According to LAK on r²SCAN geometries, an O atom (bonded to 2 Ga and 1 Zn; 3.00 Å from the defect) at interstitial H (charge +1; as a hydroxyl; nearest metals Ga at 2.4 Å, Ga at 2.4 Å, Zn at 2.5 Å, Zn at 2.6 Å and Zn at 2.9 Å) in Ga-Zn-O in the amorphous phase (Ga:Zn at. ratio 1:1) (remark: such values missed their lab check; a learned potential made the glass) has a quadrupole coupling C_Q of ¹⁷O of -5.20 MHz. At the TASK level, interstitial H near the interface of SiO2 on the polar faces of 4H-SiC (model 3) (4.7 Å into the 4H-SiC from interface 2, the C face, (000-1), of 4H-SiC against SiO2, bonded to 1 C at charge +1, bonded to 3 Si at charge -1) (remark: one site in one model; a metastable level in HSE06; the same calculation in HSE06 missed its lab check) shows a transition level above valence band of 4H-SiC (+1/0) of 2.23 eV and a transition level above valence band of 4H-SiC (0/-1) of 0.87 eV. At the PBE0-D3(BJ)//ωB97X-D3(BJ) level, the gas-phase dissociative ionization e⁻ + TeMePh → TePh⁺ + CH3 + 2 e⁻ (remark: not checked against measurements) shows a thermochemical threshold energy at 0 K of 9.99 eV. According to binary-encounter-Bethe (BEB) theory on G0W0 levels//ωB97X-D3(BJ), gaseous MoCl5(NHMe2) (name: pentachloro(dimethylamine)molybdenum) (remark: not checked against measurements) has a total electron-impact ionization cross section at 70 eV of 31.5 Å², a total electron-impact ionization cross section at 100 eV of 30.2 Å², a total electron-impact ionization cross section at 200 eV of 23.5 Å², a total electron-impact ionization cross section at 500 eV of 13.5 Å² and a total electron-impact ionization cross section at 1000 eV of 8.14 Å². At the HSE06 level, the Hf_Al–Hᵢ center in theta-alumina (charge +1, spin 1/2, on the Al site with 6 O at a mean 1.93 Å, about Cs symmetry, nucleus: Al with 6 O at 1.82 to 2.02 Å, 4.09 Å from the atom with the most spin, mean of 2 alike) (remark: this charge is never the stable one; the isotropic part lacks core polarization) shows a principal ²⁷Al hyperfine value (smallest in size) of 42.0 MHz, a principal ²⁷Al hyperfine value (middle in size) of 42.1 MHz and a principal ²⁷Al hyperfine value (largest in size) of 47.6 MHz. At the r²SCAN+rVV10 level, the reaction BCl3 → BCl2* + Cl* (dissociative adsorption) on bare monoclinic HfO2(-111) (1.31 nm² cell) (remark: so low a frequency is only rough) shows a lower bound on the transition state's imaginary frequency of 137 cm-1. At the rev-vdW-DF2//r²SCAN+rVV10 level, the removal of one surface atom as GeO(g) on Ge(100)-(2×1), with one Cl on each dimer atom, after adsorbing 6.3 O per nm² (1.28 nm² cell) (remark: not checked against measurements; a rebuilt layer, which a real surface needn't reach; an upper bound) shows a removal energy (at the easiest site found, with any ligands taken from the surface) of 2.13 eV. According to BEEF-vdW on rev-vdW-DF2 geometries, an ordered monolayer of the phosphonic acid C4H11O3P (R-PO(OH)2 → RPO3* + H2, R = butyl) on bare Au(111) (3.43 molecules per nm², 1 per cell) (remark: this kind of calculation missed its lab check; such changes were mostly too negative; without the herringbone reconstruction) has a change in work function on coating of 0.52 eV. At the r2SCAN level, an additional Cl atom in a-Ta₅₀N₃₂O₁₈ (in one cell, at the most stable site, with nearby atoms Ta 2.56, Ta 2.58, O 2.78, O 2.90, O 2.91, Ta 3.13 Å away, without zero-point energy) (remark: not checked against measurements; a most stable site has a host atom moved to another place, and a lower one may have been missed; a learned potential made the glass) shows a solution energy at the most stable site (per atom, from Cl2 gas) of -1.96 eV. At the LDA level, perovskite BaTiO3 with 1 In for Ti and 1 F for O in 8 formula units (lowest arrangement found, stress-free, space group P1, pseudocubic axes a ≤ b ≤ c, single domain at 0 K and fixed strain) (remark: the same calculation in r2SCAN+rVV10 missed its lab check; the cell is polar, so this may be a frozen ferroelectric's response) shows a lowest principal static permittivity of 34.9, a middle principal static permittivity of 46.1 and a highest principal static permittivity of 77.9. According to r2SCAN, La/V co-doped orthorhombic Pbcn HfO₂ with 3.12% La and 3.12% V on the cation sites (stress-free, one quasi-random Hf30LaVO64 cell) (remark: not checked against measurements) has a shortest edge of the pseudocubic cell of 4.920 Å, a middle edge of the pseudocubic cell of 5.219 Å and a longest edge of the pseudocubic cell of 5.741 Å. At the PBEsol on r²SCAN+rVV10 geometries level, a short-circuited Mo(110)/Hf₀.₅Zr₀.₅O₂(001)/Mo(110) capacitor with a polar Pca2_1 film (8 cation planes thick, ordered alloy, bcc Mo strained to fit the film, abrupt single-domain model, polarization counted from cubic fluorite, with Ti in place of the metal of the electrode's first plane at its top interface, polarized toward the top interface) (remark: the same calculation in HSE06 missed its lab check; a band edge is near the Fermi level in r2SCAN+rVV10, so carriers may spill into the film; electrons in the film probably pin an interface's barrier) shows an electron barrier (interface that the polarization points away from) of 1.23 eV, an electron barrier (interface that the polarization points toward) of 0.26 eV, a hole barrier (interface that the polarization points away from) of 2.78 eV and a hole barrier (interface that the polarization points toward) of 3.75 eV. At the r2SCAN level, an O atom (bonded to 2 In and 1 Ga; 3.85 Å from the defect) at an O vacancy with one H 4.1 Å away (charge +1; as H on metal; the missing O was bonded to 2 Ga and 1 Zn; the metals nearest to the vacant site are Zn at 2.0 Å, Ga at 2.5 Å, Ga at 3.3 Å, In at 3.6 Å and In at 3.7 Å) in underdense amorphous InGaZnO₄ of density 4.75 g/cm³ (remark: such values missed their lab check; a learned potential made the glass; includes a lasting rearrangement of the glass) shows a quadrupole coupling C_Q of ¹⁷O of 4.57 MHz and a field-gradient asymmetry η of 0.29. According to rev-vdW-DF2, the band of the symmetric W-C stretch of C bonded to O and W (mixed with the skeletal bend at C bonded to O and W; one mode per cell) at the reacting site after the step W(CO)6 → W(CO)5* + CO* on bare Mo(110) (1.1 nm² cell) (remark: the product may have lower forms) has a mean length of the stretching bonds of 2.042 Å. At the LAK on r²SCAN geometries level, a Zn atom (bonded to 4 O at 1.89 to 2.09 Å) in amorphous mixed oxide of indium, gallium and zinc in the atomic proportions 3:1:1 (defect-free, quenched sample 7) (remark: such values missed their lab check; a learned potential made the glass) shows a quadrupole coupling C_Q of ⁶⁷Zn of 27.0 MHz. According to harmonic transition-state theory on RPBE//rev-vdW-DF2, the reaction O3* → O2* + O* on Rh(111) precovered with 9.9 CO per nm² (1.01 nm² cell) has a log10 of the backward rate constant in s⁻¹ (300 °C, per site at unit coverages) of -1.7 and a log10 of the reaction probability per collision from the gas (300 °C, if the layer doesn't block it) of 0.0. At the HSE06 level, Tc on Al's site in wurtzite AlN (P63mc) (charge -1, spin 5/2, about C3v symmetry, nucleus: Al with 4 N at 1.85 to 1.90 Å, 3.07 Å from the atom with the most spin, mean of 3 alike) (remark: the isotropic part lacks core polarization) shows an isotropic ²⁷Al hyperfine coupling a of 2.38 MHz and an axial ²⁷Al hyperfine coupling b (A∥ = a + 2b) of 0.45 MHz. According to r²SCAN+rVV10, Re_5 cluster on α-cristobalite SiO₂(101) functionalized with F at 4.9 per nm² (lowest heaped or upright form) (remark: the heaped form may be barely stable, or a saddle) has a shortest Re-Re distance within the cluster of 2.24 Å, a shortest distance to a surface F atom of 2.36 Å, a net Bader charge on the cluster of 0.14 e, a net Hirshfeld spin moment on the cluster of 1.1 μB and an adhesion energy against the free cluster frozen in this shape (positive if bound) of 1.15 eV. At the r2SCAN level, Ni interface diffusion at the Rh(111) ∥ β-Si₃N₄(0001) CSL interface (matched at 25:3 surface cells, rotated by 30°, Si3N4 strained by 2% and 2%) (remark: this method missed its lab check; an idealized interface) shows a migration barrier of the pair of substitutional Ni and a vacancy on Rh sites (along [-101]) of 1.98 eV, a migration barrier of the pair of substitutional Ni and a vacancy on Rh sites (along [1-21]) of 1.98 eV, a migration barrier of the Ni interstitial or interstitialcy (along [-101]) of 2.03 eV and a migration barrier of the Ni interstitial or interstitialcy (along [1-21]) of 2.03 eV. At the transition-state theory on r²SCAN+rVV10 with PBEsol's prefactor level, one Au adatom at the A step of Zr(0001), the step with a square microfacet (remark: this method missed its lab check on barriers; the slab's magnetism may be an artefact) shows a rate per path of hopping along the step's foot (25 °C) of 160000 s⁻¹, a rate per path of hopping along the step's foot (100 °C) of 4.1e+06 s⁻¹, a rate per path of hopping along the step's foot (250 °C) of 1.7e+08 s⁻¹ and a rate per path of hopping along the step's foot (400 °C) of 1.3e+09 s⁻¹. According to PBEsol on HSE06 geometries, the point defect Na_C in cubic diamond (carbon) (charge 0, spin 3/2, about Td symmetry, nucleus: Na with 12 C at 1.90 to 2.57 Å, part of the defect, 1.9 Å from the atom with the most spin) has a quadrupole coupling eQVzz/h of ²³Na of 0.00 MHz and a net spin on the atom (in its Voronoi cell) of 0.158 electrons. At the RPBE on rescaled r²SCAN geometries level, a self-supporting film (orientation (101), thickness 1.19 nm) of tetragonal MoSi₂ (molybdenum disilicide) (I4/mmm, no. 139) (12 atomic layers, both faces Si-terminated and cut 0.99 Å above the next Mo layer, with 7.4 F atoms/nm² adsorbed in an ordered layer on the top face) shows a density of states at the Fermi level (per atom of the conductor) of 0.293 states/(eV atom). According to r2SCAN, wurtzite-structure GaN containing 4.17 at.% lithium and 8.33 at.% silicon relative to total cations (stress-free, one quasi-random Ga42Si4Li2N48 cell, lowest unconstrained path found for polarization reversal in 48 formula units) (remark: not checked against measurements) has a switching barrier of 105.7 meV per formula unit. At the transition-state theory on r²SCAN+rVV10 level, the reaction C2H4(g) → C2H4* (addition to dangling bonds; one C atom bonds to the bare site) at a bare Si atom on otherwise H-covered 3C-SiC(001)-2×1 (a neighbouring Si bears H, 1.52 nm² cell) (remark: this method missed its lab check on barriers) shows a log10 of the rate of crossing the barrier in s⁻¹ (from the gas at 1 Torr, per free site, 1100 °C) of 3.2, a log10 of the rate of crossing the barrier in s⁻¹ (from the gas at 1 Torr, per free site, 1350 °C) of 3.3 and a log10 of the rate of crossing the barrier in s⁻¹ (from the gas at 1 Torr, per free site, 1600 °C) of 3.3. At the r2SCAN level, vacancy-assisted germanium migration in hexagonal Ta₂AlC (P6₃/mmc, no. 194) (on Al's site, paired with a vacancy of Al) (remark: not checked against measurements) shows a solute-vacancy binding energy (positive if they attract) of 0.28 eV. At the r2SCAN level, BeO (P63mc) (wurtzite structure, in tension along [2-1-10], other stresses relaxed) shows a transverse strain (along [0001], at 1% tensile strain) of -0.1 %, a transverse strain (along [0001], at 2.5% tensile strain) of -0.3 %, a transverse strain (along [0001], at 5% tensile strain) of -0.7 %, a transverse strain (along [0001], at 7.5% tensile strain) of -1.1 %, a transverse strain (along [0001], at 10% tensile strain) of -1.5 % and a transverse strain (along [0001], at 12.5% tensile strain) of -1.9 %. According to HSE06 on r²SCAN geometries, an O atom (of a hydroxyl; neighbours Ga at 1.82 Å (which has 4 O), Ga at 1.85 Å (4 O); H at 1.089 Å; 1.09 Å from the defect) at an O vacancy with two H 2.7 and 4.2 Å away (charge +2; as one H on metal and a hydroxyl; the missing O was bonded to 3 Ga; the metals nearest to the vacant site are Ga at 2.0 Å, Ga at 2.1 Å, Ga at 2.4 Å, Ga at 2.8 Å and Ga at 3.4 Å) in amorphous Ga-Zn oxide (Ga:Zn = 5:1) (remark: such values missed their lab check; a learned potential made the glass) has a quadrupole coupling C_Q of ¹⁷O of 6.07 MHz and a field-gradient asymmetry η of 0.30. At the PBEsol on HSE06 geometries level, the B_Si–Niᵢ center in diamond cubic silicon (charge 0, spin 1/2, about Cs symmetry, nucleus: Si with 4 Si at 2.35 to 2.37 Å, 4.68 Å from the atom with the most spin) (remark: another electronic state than HSE06's) shows a net spin on the atom (in its Voronoi cell) of 0.009 electrons. At the LC-ωPBE-D3(BJ)/SMD//B3LYP-D4 level, the aqueous cleavage of the Si-O bond of Si(OSiH3)(OH)2-OSiH3 (a cluster model of SiO2) by OH⁻ (4 further explicit waters, etchant at 1 mol/L, associative path) (remark: this method missed its lab check; the change with temperature is unreliable) shows a log10 of the Eyring rate per bond in s⁻¹ (80 °C, 1 mol/L of etchant) of 2.3. At the BEEF-vdW on rev-vdW-DF2 geometries level, an ordered monolayer of the phosphonic acid C11H25O4P (R-PO(OH)2 → RPO3H* + H*, R = 11-hydroxyundecyl, H* on a surface anion) on unpassivated (110) face of rutile-structured TiO₂ (2.61 molecules per nm², 1 per cell) (remark: not checked against measurements; sensitive to the slab's thickness) shows a reaction energy per molecule (from the uncoated surface and the gas, negative if favourable) of -2.68 eV. At the r²SCAN + transition-state theory level, a-In-Ga-Zn-O (In:Ga:Zn = 5:1:3) containing an H_i defect (168-atom sample no. 6) (remark: a learned potential made the glass; the activation energy is too high, to judge by measurements) shows a log10 of the defect's diffusivity in cm²/s (charge +1, at 100 °C) of -17.8 and a log10 of the defect's diffusivity in cm²/s (charge +1, at 200 °C) of -14.3. At the r²SCAN with a full core hole level, an O atom (of a hydroxyl; neighbours In at 2.22 Å (which has 6 O), In at 2.26 Å (6 O), Zn at 2.29 Å (5 O); H at 0.973 Å; 0.97 Å from the defect) at interstitial H (charge +1; as a hydroxyl; nearest metals Zn at 2.3 Å, Zn at 2.5 Å, In at 2.7 Å, In at 2.7 Å and In at 2.7 Å) in In-Zn-O in the amorphous phase (In:Zn at. ratio 1:2) (1 eV broadening, energy scale calibrated to ZnO's measured peak) (remark: not checked against measurements; a learned potential made the glass) shows a peak cross-section of the O K-edge absorption (1st of 3 peaks) of 1.35 Mb, a peak cross-section of the O K-edge absorption (2nd of 3 peaks) of 0.84 Mb and a peak cross-section of the O K-edge absorption (3rd of 3 peaks) of 0.43 Mb.